DFT results

* Sn₂RbCsO₃ [#166]: HSE06 hybrid DFT calculated VBM–CBM gap 1.85 eV
* LiAlTe₂ (lithium aluminum telluride) [#122]: rSCAN calculated VBM–CBM gap 2.72 eV
* LaCoIn5 [P4/mmm], +1.5% shear strain between [100] and [001]: TM calculated VBM–CBM gap 0.00 eV
* C₅N₄ [#161]: HSE06+D3 calculated VBM–CBM gap 7.66 eV